{"compound": "VC", "space_group": "P-6m2", "system": "-1% biaxial strain in the (0001) plane", "method": "DFT (r2SCAN)", "remark": "without LO-TO splitting", "ω_max(Γ) [1/cm]": 515}
{"compound": "trigonal SiGe", "space_group": "P3m1", "method": "optB88-vdW", "lowest zone-center optical phonon frequency (negative if imaginary) [1/cm]": 56.05}
{"compound": "CaNi4O8", "space_group": "R-3m", "method": "PW91", "maximum site-projected spin moment [Bohr magnetons]": 1.213}
{"compound": "AlAs", "method": "GW (G₀W₀@LDA)", "calculated electronic band gap [eV]": 1.98, "lab value": "band gap 2.15 eV (zincblende, 300 K, indirect, excitonic gap, photoluminescence)"}